## C16H6S6 [C2/c], pressure: 3 GPa
rVV10 results
hole mass (harmonic mean over directions): 0.971 m_e

## ZrTiPd2Si2 [P-4m2]
DFT (PBEsol) results
hole mass (harmonic mean over directions): 0.759 m_e
shear modulus (Hill average): 62.14 GPa
Young's modulus (Hill average): 164.5 GPa
elastic constant C11: 251.8 GPa
elastic constant C12: 87.38 GPa

## Cs2CdAsH [P21/m]
DFT (PBEsol) results
remark: doubtful
hole mass (harmonic mean over directions): 2.503 m_e

## Cu3TaS3Te [R3m], +2% [1-100] uniaxial strain
DFT (r2SCAN) results
hole mass (harmonic mean over directions): 0.644 m_e
energy relative to the unstrained cell: 1.463 meV/atom
uniaxial stress, positive in tension: 1.151 GPa